- MgZnO2 in R-3m: GGA-PBEsol Debye temperature ΘD from the average sound velocity 631.1 K
- trigonal HfNW in P3m1, no. 156: r²SCAN Debye temperature ΘD from the average sound velocity 412.0 K
- B1 yttrium monosulphide: r²SCAN Debye temperature ΘD from the average sound velocity 379.7 K; vs lab value: Debye temperature 358 K (single crystal, calorimetric, low-temperature specific heat)
- trigonal HfSiW in P3m1, no. 156: GGA-PBEsol Debye temperature ΘD from the average sound velocity 225.1 K